GaNb₃PtTa₃ (space group R3, no. 146), 1 + 1 superlattice | PBEsol | enthalpy of formation -0.30 eV atom⁻¹
CZr₄ (space group Pm3̄m, no. 221) | r2SCAN | calculated E_gap 0.00 eV